DFT results

- decomposition of adsorbed RhCl(PF₃)₂ to adsorbed RhCl(PF₃) and adsorbed PF₃ on Rh(111) with 10.2 preadsorbed O atoms per nm², lateral cell area: 1.57 nm²: harmonic transition-state theory on rev-vdW-DF2 (remark: this method missed its lab check on clean surfaces' barriers; the barrier may be too high, as the path starts above the reactants' lowest state; may be too fast, as any rise to the separated fragments isn't counted) log10 of the forward rate constant in s⁻¹ (200 °C) -0.5, log10 of the forward rate constant in s⁻¹ (300 °C) 1.8, log10 of the forward rate constant in s⁻¹ (400 °C) 3.3, log10 of the reaction probability per collision from the gas (300 °C, if the layer doesn't block it) 0.0
- decomposition of adsorbed CH₃OH to adsorbed CH₃ and adsorbed OH on Ru(0001) with 5.9 preadsorbed O atoms per nm², lateral cell area: 1.02 nm²: harmonic transition-state theory on r²SCAN+rVV10//rev-vdW-DF2 (remark: the same calculation in rev-vdW-DF2 missed its lab check on clean surfaces' barriers) log10 of the forward rate constant in s⁻¹ (200 °C) -8.0, log10 of the forward rate constant in s⁻¹ (300 °C) -4.3, log10 of the forward rate constant in s⁻¹ (400 °C) -1.7, log10 of the backward rate constant in s⁻¹ (300 °C, per site at unit coverages) -5.0, log10 of the reaction probability per collision from the gas (300 °C, if the layer doesn't block it) -10.9
- reaction Ir(CH2CHCHCH2)(Cp)* → Ir(CH2CHCHCH2)* + (Cp)* on Ir(111) precovered with 5.6 CO per nm², lateral cell area: 1.61 nm²: harmonic transition-state theory on rev-vdW-DF2 (remark: this method missed its lab check on clean surfaces' barriers; the saddle is mainly another motion than the bond's breaking; may be too fast, as any rise to the separated fragments isn't counted) log10 of the forward rate constant in s⁻¹ (200 °C) 2.7, log10 of the forward rate constant in s⁻¹ (300 °C) 4.2, log10 of the forward rate constant in s⁻¹ (400 °C) 5.3
- the reaction CH3OH* + Cl* → CH3O* + HCl* on Mo(110) precovered with 5.3 Cl per nm², 1.12 nm² cell: harmonic transition-state theory on rev-vdW-DF2 (remark: this method missed its lab check on clean surfaces' barriers; the layer rearranges into a higher form than its reference, and a lower one may exist) log10 of the forward rate constant in s⁻¹ (200 °C, per site at unit coverages) 5.0, log10 of the forward rate constant in s⁻¹ (300 °C, per site at unit coverages) 6.5, log10 of the forward rate constant in s⁻¹ (400 °C, per site at unit coverages) 7.5